DFT results

With HSE06 on r²SCAN geometries, we obtain for an O atom (bonded to 1 In, 1 Ga and 1 Zn; 3.05 Å from the defect) at interstitial H (charge -1; as H on metal; nearest metals Ga at 1.6 Å, Zn at 2.0 Å, Ga at 2.6 Å, Zn at 3.1 Å and In at 3.2 Å) in InGaZnO4 in a low-density amorphous state at 5.53 g/cm³ (remark: such values missed their lab check; a learned potential made the glass; usually not the lowest form at this charge) a ¹⁷O quadrupole coupling C_Q (eQV_zz/h) of 5.71 MHz.